Calculated properties

Compound & Space group & Method & Remark & Calculated band gap [eV] \\
\hline
PrSbTe & P4/nmm & r²SCAN+rVV10 & 4f levels left out & 0.0 \\
Al1 B2 Co2 & Cmmm & DFT-PBE & - & 0.0 \\